Calculated properties

the gas-phase dissociative ionization e⁻ + SiCl2(OSiMe3) → SiCl(OSiMe3) + Cl⁺ + 2 e⁻ | ωB97M-V//ωB97X-D3(BJ) (remark: not checked against measurements) | thermochemical threshold energy at 0 K 15.64 eV
β-Si3N4(0001) with 6.0 OH and 6.0 NH per nm², carrying the product of O-H* + MoO2(acac)2 → O-MoO2(acac)* + Hacac, reaction MoO2(acac)* + H2 → MoHO(OH)(acac)*, surface cell area 1.50 nm², p = 10 Pa | transition-state theory on ωB97M-V//r²SCAN+rVV10 (remark: not checked against measurements; the product can fall back, so it assumes a further step that takes 1 s; the slab has a lower form; with estimated vibrations) | log10 of the net rate per site in s⁻¹, ignoring competing reactions (150 °C) -17.1 | log10 of the net rate per site in s⁻¹, ignoring competing reactions (250 °C) -14.9 | log10 of the net rate per site in s⁻¹, ignoring competing reactions (350 °C) -14.4 | log10 of the net rate per site in s⁻¹, ignoring competing reactions (450 °C) -14.0